Compound & Space group & System & Theory & Result & lab value \\
\hline
Sc$_{4}$Bi$_{3}$Te & Cmmm, orthorhombic & - & optB86b-vdW & formation energy per atom -0.84 eV/atom & - \\
ZrP$_{2}$O$_{6}$F$_{2}$ & P$\bar{3}$m1, trigonal & +3% (0001) biaxial strain & B3LYP & theoretical energy band gap 5.87 eV & - \\
tetragonal hafnium oxide & - & external pressure of 2.5 GPa & r²SCAN & elastic stiffness coefficient c$_{33}$ 351.6 GPa; elastic stiffness coefficient c$_{44}$ 30.33 GPa; ν$_{VRH}$ 0.337 & HfO2 (phase not stated) at ambient pressure: Poisson's ratio 0.2 \\
Ba$_{2}$MnZn$_{2}$P$_{2}$O$_{2}$ & I4/mmm, tetragonal & - & optB88-vdW & N(E) within ~0.2 eV of E$_{F}$ 0.333 states/eV per atom; DOS spin polarization near E$_{F}$ -71.98 %; largest on-site spin moment 3.965 μ_B & - \\